Calculated properties

According to r²SCAN ΔSCF on r²SCAN+rVV10 geometries, a Fe atom (in FeHS; bonded to S, and to 2 O of the surface) of the adsorbed product of the step O-Fe(C5H5)* + H2S → O-Fe(SH)* + CpH (earlier: FeCp2 binds at O-H and loses Cp as CpH) on α-cristobalite SiO2 (101) with silanol number α_OH = 4.9 nm⁻² (single silanols) (adsorption density 0.61 nm⁻²) (remark: not checked against measurements; the product may have lower forms; about the mean of a spin-split line; functionals disagree widely; less sure for a transition metal in a compound) has an initial-state part of the Fe 2p3/2 shift (relative to Fe bonded to 10 C in gaseous FeCp2) of 2.11 eV.